CaAuSb (space group P63mc), (10-10) surface, 8.1 Å slab / r2SCAN / mean NN distance: 2.801 angstrom / geometric slab thickness excluding atomic radii: 6.617 angstrom / minimum distance between any two atoms: 2.633 angstrom
In2Sn (space group C2/m), (001) surface, 13.0 Å slab / r2SCAN / mean NN distance: 3.097 angstrom / geometric slab thickness excluding atomic radii: 11.30 angstrom / minimum distance between any two atoms: 3.055 angstrom
CoPdNi2 (space group P-6m2), (11-20) surface, 3.8 Å slab / PBEsol / mean NN distance: 2.342 angstrom / geometric slab thickness excluding atomic radii: 2.772 angstrom / minimum distance between any two atoms: 2.160 angstrom
HfGe (space group Cmcm), (110) surface, 10.4 Å slab / r2SCAN / mean NN distance: 2.666 angstrom / geometric slab thickness excluding atomic radii: 8.857 angstrom / minimum distance between any two atoms: 2.635 angstrom
NiAgCu4 (space group P-3m1), (10-10) surface, 6.7 Å slab / r2SCAN / mean NN distance: 2.459 angstrom / geometric slab thickness excluding atomic radii: 5.664 angstrom / minimum distance between any two atoms: 2.402 angstrom
MgAg2GeSe4 (space group I-4), (100) surface, 11.9 Å slab / PBEsol / mean NN distance: 2.434 angstrom / geometric slab thickness excluding atomic radii: 11.85 angstrom / minimum distance between any two atoms: 2.286 angstrom
VPt4 (space group I4/m), (110) surface, 4.3 Å film / r2SCAN / mean NN distance: 2.596 angstrom / geometric slab thickness excluding atomic radii: 3.120 angstrom / minimum distance between any two atoms: 2.572 angstrom
YbMgSn (space group P-62m), (10-10) surface, 6.5 Å film / r2SCAN / mean NN distance: 2.972 angstrom / geometric slab thickness excluding atomic radii: 5.454 angstrom / minimum distance between any two atoms: 2.854 angstrom
CsCNSe (space group Pnma), (010) surface, 6.3 Å slab / r2SCAN / mean NN distance: 1.831 angstrom / geometric slab thickness excluding atomic radii: 3.553 angstrom / minimum distance between any two atoms: 1.181 angstrom
Pd2AgSb (space group Fm-3m), (110) surface, 6.8 Å slab / r2SCAN / mean NN distance: 2.742 angstrom / geometric slab thickness excluding atomic radii: 4.755 angstrom / minimum distance between any two atoms: 2.681 angstrom
MgZrNi2, (010) thin film, ~10 Å thick, indexed on the ordered crystal's axes, outermost Mg replaced by In / PBEsol / mean NN distance: 2.509 angstrom / height difference Δz between the highest and lowest atoms: 8.380 angstrom / nearest-neighbour distance from a substitution site to the rest of the slab: 2.632 angstrom
ScAuSi (space group P-6m2), (11-20) surface, 8.4 Å film / r2SCAN / mean NN distance: 2.589 angstrom / geometric slab thickness excluding atomic radii: 6.441 angstrom / minimum distance between any two atoms: 2.467 angstrom
SrZn2AlSi (space group I4mm), (100) surface, 10.6 Å slab / r2SCAN / mean NN distance: 2.661 angstrom / geometric slab thickness excluding atomic radii: 8.895 angstrom / minimum distance between any two atoms: 2.439 angstrom
Yb3Co (space group Pnma), (100) surface, 14.3 Å slab / r2SCAN / mean NN distance: 2.741 angstrom / geometric slab thickness excluding atomic radii: 13.51 angstrom / minimum distance between any two atoms: 2.598 angstrom
SrSiAs2O8 (space group C2/m), (100) surface, 11.8 Å slab / r2SCAN / mean NN distance: 1.759 angstrom / geometric slab thickness excluding atomic radii: 11.16 angstrom / minimum distance between any two atoms: 1.651 angstrom
MgIr4 (space group I4/m), (110) surface, 12.9 Å film / r2SCAN / mean NN distance: 2.597 angstrom / geometric slab thickness excluding atomic radii: 11.61 angstrom / minimum distance between any two atoms: 2.546 angstrom
TiW2Mn (space group P4/nmm), (100) surface, 6.5 Å film / r2SCAN (remark: doubtful) / mean NN distance: 2.555 angstrom / geometric slab thickness excluding atomic radii: 4.485 angstrom / minimum distance between any two atoms: 2.424 angstrom
Nb2Al3 (space group C2/m), (100) surface, 10.4 Å film / r2SCAN / mean NN distance: 2.706 angstrom / geometric slab thickness excluding atomic radii: 9.337 angstrom / minimum distance between any two atoms: 2.672 angstrom
RhPt4Al5 (space group P4/m), (101) surface, 11.3 Å slab / r2SCAN / mean NN distance: 2.500 angstrom / geometric slab thickness excluding atomic radii: 10.55 angstrom / minimum distance between any two atoms: 2.425 angstrom
Sc2Ni2Zn, (010) thin film, ~8 Å thick, indexed on the ordered crystal's axes, outermost Ni replaced by Co / PBEsol / mean NN distance: 2.407 angstrom / height difference Δz between the highest and lowest atoms: 6.912 angstrom / nearest-neighbour distance from a substitution site to the rest of the slab: 2.146 angstrom
α-cristobalite SiO2, (001) surface, 12.3 Å slab / HSE06 / mean NN distance: 1.587 angstrom / geometric slab thickness excluding atomic radii: 11.49 angstrom / minimum distance between any two atoms: 1.509 angstrom
LuZnSn2 (space group P4/nmm), (100) surface, 6.4 Å slab / r2SCAN / mean NN distance: 2.862 angstrom / geometric slab thickness excluding atomic radii: 4.666 angstrom / minimum distance between any two atoms: 2.614 angstrom
YAuAgIn (space group F-43m), (110) surface, 7.3 Å film / r2SCAN / mean NN distance: 2.898 angstrom / geometric slab thickness excluding atomic radii: 5.536 angstrom / minimum distance between any two atoms: 2.872 angstrom
ScPdSi, (11-20) thin film, ~11 Å thick, indexed on the ordered crystal's axes, outermost Pd replaced by Au / PBEsol / mean NN distance: 2.571 angstrom / height difference Δz between the highest and lowest atoms: 8.542 angstrom / nearest-neighbour distance from a substitution site to the rest of the slab: 2.532 angstrom
TaRu2 (space group I41/amd), (101) surface, 7.6 Å film / r2SCAN / mean NN distance: 2.582 angstrom / geometric slab thickness excluding atomic radii: 6.561 angstrom / minimum distance between any two atoms: 2.486 angstrom
In6TeS3Se2 (space group Cm), sheet, 2 layers / r2SCAN+D3(BJ) / mean NN distance: 2.583 angstrom / height difference Δz between the highest and lowest atoms: 14.13 angstrom / mean interlayer d-spacing: 8.475 angstrom
Y2PdGe (space group P21/m), (100) surface, 10.8 Å slab / r2SCAN / mean NN distance: 2.850 angstrom / geometric slab thickness excluding atomic radii: 8.425 angstrom / minimum distance between any two atoms: 2.722 angstrom
Cs2Cd2SnTe4 (space group C2/m), (010) surface, 7.0 Å slab / HSE06 / mean NN distance: 2.996 angstrom / geometric slab thickness excluding atomic radii: 6.900 angstrom / minimum distance between any two atoms: 2.661 angstrom
MgRuO4 (space group P21/c), (001) surface, 7.5 Å slab / r2SCAN / mean NN distance: 1.854 angstrom / geometric slab thickness excluding atomic radii: 6.755 angstrom / minimum distance between any two atoms: 1.749 angstrom
BaZnAlSi2 (space group I-4m2), (100) surface, 4.4 Å slab / r2SCAN / mean NN distance: 2.663 angstrom / geometric slab thickness excluding atomic radii: 3.094 angstrom / minimum distance between any two atoms: 2.391 angstrom
MgRh2Zn3 (space group P21/m), (010) surface, 6.0 Å film / r2SCAN / mean NN distance: 2.544 angstrom / geometric slab thickness excluding atomic radii: 4.286 angstrom / minimum distance between any two atoms: 2.488 angstrom
TiPdSi (space group Pnma), (110) surface, 6.4 Å slab / r2SCAN / mean NN distance: 2.420 angstrom / geometric slab thickness excluding atomic radii: 5.668 angstrom / minimum distance between any two atoms: 2.310 angstrom